DFT results

Sr2ZnSbAs (No. 36) by r²SCAN+rVV10 and r²SCAN → mean electronic permittivity 10.14
SrAg2SnSe3S (No. 1) by r²SCAN+rVV10 and r²SCAN → mean electronic permittivity 7.30
SrLaScO4 (No. 36) by r²SCAN → mean electronic permittivity 4.21
Ag2In2TeSe3 (C2) by r²SCAN → mean electronic permittivity 8.80, mean static permittivity 11.7, mean polar phonon 23 meV, mean phonon 15 meV
BaGaSb (No. 156) by r²SCAN+rVV10 and r²SCAN → mean electronic permittivity 20.23
Cu2InGaSe4 (No. 82) by r²SCAN → mean electronic permittivity 10.59
Bi4GeSe7 (P-3m1) by r²SCAN+rVV10 and r²SCAN → mean electronic permittivity 17.48
Mo3Te4Se2 (No. 156) by r²SCAN+rVV10 and r²SCAN → mean electronic permittivity 14.18